DFT results

compound; space group; system; functional; remark; result
BaPbTi2O6; Imm2; -1.5% biaxial strain in the (001) plane, other dimensions held; DFT-PBE; doubtful; E_strained − E_unstrained 6.109 meV atom⁻¹
cubic BaTiO3; Pm-3m; +1.6% biaxial strain parallel to (001); rigid-ion Morse (force field); -; "E_strained − E_unstrained 4.050 meV atom⁻¹; mean in-plane stress σ∥ (positive = tensile) 3.095 GPa"
CoNi2Si6; P-3m1; -0.5% biaxial strain parallel to (0001); PET-OMat-S (machine-learned potential); -; "E_strained − E_unstrained 0.458 meV atom⁻¹; mean in-plane stress σ∥ (positive = tensile) -1.146 GPa"
GaAlSeS; P3m1; +2.4% biaxial strain parallel to (0001); MACE-MPA-0+D3(BJ) (machine-learned potential); -; "E_strained − E_unstrained 8.872 meV atom⁻¹; mean in-plane stress σ∥ (positive = tensile) 2.421 GPa"
TaSnS3Se; -; sheet, +4% biaxial strain in its plane; SevenNet-0 (machine-learned potential); -; "E_strained − E_unstrained 17.77 meV atom⁻¹; mean in-plane 2D stress (positive = tensile) 1.659 N/m"
hexagonal La2O3; P-3m1; under biaxial strain of +1% in the (0001) plane, other dimensions fixed; DFT-PBE; -; "E_strained − E_unstrained 2.877 meV atom⁻¹; mean in-plane stress σ∥ (positive = tensile) 2.992 GPa"
Ba2SrTi3O9; Cmmm; -1.5% uniaxial strain parallel to [001]; DFT-PBE; -; "E_strained − E_unstrained 2.357 meV atom⁻¹; σ (uniaxial, tension positive) -3.844 GPa"
MgZnSi2O6; Cm; +1% uniaxial strain parallel to [010]; DFT-PBEsol; -; "E_strained − E_unstrained 0.888 meV atom⁻¹; σ (uniaxial, tension positive) 2.960 GPa"
WMoS4; P-6m2; +2% biaxial strain in the (0001) plane; GFN1-xTB (tight binding); doubtful: it relaxed to a cell whose proportions differ from the given one's by over 8%; "E_strained − E_unstrained 8.872 meV atom⁻¹; mean in-plane stress σ∥ (positive = tensile) 3.979 GPa"
PtNi2Al3; Fmm2; -2.4% uniaxial strain parallel to [100]; CHGNet 0.3.0 (machine-learned potential); -; "E_strained − E_unstrained 3.251 meV atom⁻¹; σ (uniaxial, tension positive) -3.248 GPa"
Hg2SSe; P3m1; +1% uniaxial strain parallel to [0001]; Stillinger-Weber (force field); -; "E_strained − E_unstrained 0.559 meV atom⁻¹; σ (uniaxial, tension positive) 0.675 GPa"
YScTa2O8; P2; -0.8% uniaxial strain parallel to [010]; DFT-PBEsol; -; "E_strained − E_unstrained 0.307 meV atom⁻¹; σ (uniaxial, tension positive) -0.711 GPa"
ZnWO4; P2/c; +1% uniaxial strain parallel to [010]; SevenNet-l3i5+D3(BJ) (machine-learned potential); -; "E_strained − E_unstrained 0.459 meV atom⁻¹; σ (uniaxial, tension positive) 1.292 GPa"
PdAu; R-3m; -0.5% biaxial strain parallel to (0001); EAM (force field); -; "E_strained − E_unstrained 0.572 meV atom⁻¹; mean in-plane stress σ∥ (positive = tensile) -1.163 GPa"
Al2AsSb; C222; -1.5% uniaxial strain parallel to [100]; DFT-PBEsol; -; "E_strained − E_unstrained 1.107 meV atom⁻¹; σ (uniaxial, tension positive) -0.882 GPa"
LiRh; P-6m2; -1% biaxial strain parallel to (0001); SevenNet-l3i5 (machine-learned potential); -; "E_strained − E_unstrained 3.353 meV atom⁻¹; mean in-plane stress σ∥ (positive = tensile) -4.105 GPa"